Simulation summary

formula & system & theory & remark & result \\
\hline
gas-phase reaction OCHNCO → NHCO + CO & - & CCSD(T)//PBE0-D3(BJ) & not checked against measurements & enthalpy change for the reaction at 298 K -12.6 kJ mol⁻¹ \\
the gas-phase reaction Pt(MeCp)(CH3)3 → Pt(MeCp)(CH3) + C2H6 & - & RPBE//PBE0-D3(BJ) & not checked against measurements; a ground state's spin is unsure & enthalpy change for the reaction at 298 K 27.4 kJ mol⁻¹ \\
gas-phase reaction P(nPr)3 → PH(nPr)2 + propene & - & ωB97M-V//PBE0-D3(BJ) & not checked against measurements & ΔH(298 K) of reaction 103.4 kJ mol⁻¹; reaction Gibbs free energy at 298 K and 1 bar 48 kJ mol⁻¹; reaction Gibbs free energy at 500 K and 1 bar 8 kJ mol⁻¹; reaction Gibbs free energy at 700 K and 1 bar -32 kJ mol⁻¹ \\
gas-phase reaction Sc(NEtMe)3 + NH3 → Sc(NH2)(NEtMe)2 + HNEtMe & - & ωB97M(2)//PBE0-D3(BJ) & not checked against measurements & ΔH(298 K) of reaction 2.7 kJ mol⁻¹ \\
bimolecular gas-phase abstraction step Br + Si2H6 → SiH3SiH2 + HBr & - & CCSD(T)//ωB97X-D3(BJ) & - & molar reaction enthalpy Δ_rH at T = 298 K 6.4 kJ mol⁻¹ \\
gas-phase reaction Ni(dmamp)2 + H2O → Ni(OH)(dmamp) + Hdmamp & dmamp: 1-dimethylamino-2-methyl-2-propoxo & r²SCAN-D4//PBE0-D3(BJ) & not checked against measurements; a ground state's spin is unsure; the program warned about an electronic state & ΔH(298 K) of reaction 94.3 kJ mol⁻¹ \\
gas-phase reaction Al(CH3)3 + HI → Al(CH3)2I + CH4 & - & ωB97M-V//ωB97X-D3(BJ) & - & molar reaction enthalpy Δ_rH at T = 298 K -159.1 kJ mol⁻¹; reaction free energy ΔG at 100 °C and 1 bar -157.3 kJ mol⁻¹; reaction free energy ΔG at 200 °C and 1 bar -156.8 kJ mol⁻¹; reaction free energy ΔG at 300 °C and 1 bar -156.1 kJ mol⁻¹; reaction free energy ΔG at 400 °C and 1 bar -155.2 kJ mol⁻¹ \\
gas-phase reaction GaH2(SiMe3) → GaH + SiHMe3 & - & r²SCAN-D4//PBE0-D3(BJ) & not checked against measurements & ΔH(298 K) of reaction 76.9 kJ mol⁻¹ \\
gas-phase reaction Si(CH3)3(OCH(CH2N(CH3)2)(CH3)) → Si(CH3)3(OCHCH3) + CH3N(CH2)CH3 & - & r²SCAN+rVV10//PBE0-D3(BJ) & not checked against measurements & enthalpy change for the reaction at 298 K 287.8 kJ mol⁻¹ \\
gas-phase reaction Zn(C2H5)F → ZnF + C2H5 & - & r²SCAN+rVV10//PBE0-D3(BJ) & not checked against measurements & enthalpy change for the reaction at 298 K 274.8 kJ mol⁻¹ \\
gas-phase reaction Al(iPr-amd)Cl2 → AlHCl2 + CH3CH(CH3)NC(CH3)NC(CH3)CH3 & iPr-amd: N,N'-diisopropylacetamidinate & ωB97M-V//PBE0-D3(BJ) in PySCF & not checked against measurements & enthalpy change for the reaction at 298 K 313.5 kJ mol⁻¹ \\
gas-phase reaction Al(Me-amd)(C2H5)2 → AlH(Me-amd)(C2H5) + C2H4 & Me-amd: N,N'-dimethylacetamidinate & CCSD(T)//PBE0-D3(BJ) & the same calculation in ωB97M-V missed its lab check & enthalpy change for the reaction at 298 K 115.6 kJ mol⁻¹ \\
the gas-phase reaction Mo(OtBu)5 → Mo(OH)(OtBu)4 + Me2C=CH2 & - & ωB97M-V//PBE0-D3(BJ) & not checked against measurements & ΔH(298 K) of reaction 55.5 kJ mol⁻¹; reaction Gibbs free energy at 298 K and 1 bar -4 kJ mol⁻¹; reaction Gibbs free energy at 500 K and 1 bar -45 kJ mol⁻¹; reaction Gibbs free energy at 700 K and 1 bar -86 kJ mol⁻¹ \\
gas-phase protolysis MoCp(CO)2(NO) + HCl → MoCl(CO)2(NO) + CpH & - & PBE0-D3(BJ)//ωB97X-D3(BJ) & the same calculation in ωB97M-V missed its lab check on transition metals' reaction enthalpies & molar reaction enthalpy Δ_rH at T = 298 K 97.9 kJ mol⁻¹ \\
gas-phase reaction SiH3(OMe) → SiH2 + MeOH & - & ωB97M(2)//PBE0-D3(BJ) & not checked against measurements & ΔH(298 K) of reaction 314.3 kJ mol⁻¹ \\
the gas-phase reaction BH2N(CH3)2 → BH2N(CH2)(CH3) + H & - & PBE0-D3(BJ) & not checked against measurements & enthalpy change for the reaction at 298 K 375.9 kJ mol⁻¹; molar reaction entropy at 298 K, 1 bar 127 J/(mol K) \\